DFT results

- Mo2O2ICl7 (P1), -0.75% biaxial strain in the (100) plane: TPSSh computed band gap 1.17 eV
- Li2BaSiO4 (I-42m), +2% biaxial strain in the (100) plane, other dimensions held: HSE06 computed band gap 6.20 eV
- MgZnGa₂Al₂O₈ (Imm2), (001) biaxial strain, ε = -0.5%: PBEsol computed band gap 3.51 eV
- Fr₃RbCu₄ (Pmmm), (001) biaxial strain, ε = +0.5%: HSE06 computed band gap 0.00 eV
- mercury selenide (P4₂/mnm): HSE06 computed band gap 0.00 eV; vs experiment: HgSe (F-43m): band gap 0.0 eV (zero-gap material)
- InPd₄BiSb₂ (Cm), Cm ordering: r2SCAN computed band gap 0.00 eV
- Ta₅Fe (P4/mmm): LAK computed band gap 0.00 eV
- FrK2Ag3Sb2 (R-3m): HSE06 computed band gap 1.67 eV
- TiVS₂Se₂ (P-6m2): rVV10 computed band gap 0.00 eV
- Sr₂PbB₃P₃O₁₅ (C2), ε_[100] = +3%, uniaxial: HSE06 computed band gap 6.58 eV
- In2TeS4 (C2/m): MN12-SX computed band gap 1.62 eV
- VPt₂S₂Se₄ (P-3m1), ferromagnetic (10-10) planes stacked antiferromagnetically: TM computed band gap 0.00 eV
- CoPt₂Cu₃ (Pmmm): WC computed band gap 0.00 eV
- Hf₃Rh₂PdAl₃ (P-62m): MS-B86bl computed band gap 0.00 eV
- LiAgCrO4 (I-4), on the lattice of LiAgMoO4: DD-RSH-CAM computed band gap 4.44 eV
- WMoRuIr5 (Pmm2): HSE06 computed band gap 0.00 eV